DFT results

We ran r2SCAN meta-GGA on AlNb3O6 (space group P6322) and found that its theoretical density is 6.09 g/cm³, its energy above the convex hull of competing phases is 62 meV atom⁻¹ and its cohesive energy E_c is 6.68 eV/atom. We ran r2SCAN meta-GGA on Ti2Ge2N5 (space group #164) (spin-orbit: if heavy) and found that its r2SCAN square-wire resistivity ρ (w = 8 nm, T = 300 K, any SOC correction included) is 84.9 μΩ-cm. When BaSrZr2SeS5 (space group P21/m) is calculated with r2SCANh (remark: without LO-TO splitting), the ω_max(Γ) is 357 cm^-1. When spinel ZnGa2O4 (space group #227) (wavelength: 266, thickness: 1200, diameter: 40, bias: 3, gap: HSE06, bands: semilocal) is calculated with AMSET (on r2SCAN's bands), the electron mobility in the photodiode is 331.5 cm2/V·s and the hole mobility in the photodiode is 19.1 cm2/V·s. We ran Eliashberg theory (on r2SCAN's linear response, with PBEsol's spin-orbit correction) on SiTe2 (space group #166) (spin-orbit: if heavy) and found that its ξ_clean (r²SCAN, incl. spin-orbit coupling correction, if any) is 60 nm, its relative spread of the superconducting gap over the Fermi surface (r2SCAN, with any SOC correction) is 36 % and its electron–phonon coupling constant times mean square phonon energy (r2SCAN, including any spin–orbit correction) is 228 meV². We ran linear response in r2SCAN on tetragonal Nb4N3 and found that its electron-phonon interaction constant λ is 0.88. When Mg6Pd3Sn (space group #123) is calculated with DFT (PBEsol), the 300 K nanowire resistivity for a square cross section 8 nm on a side is 16.6 μΩ-cm. We ran the Bethe-Salpeter equation for an X-ray absorption spectrum (on r2SCAN's bands) on (OF3)(PF6) (space group #146) and found that its X-ray absorption cross section at the first maximum of the oxygen K edge from the Bethe–Salpeter equation is 16.31 Mb.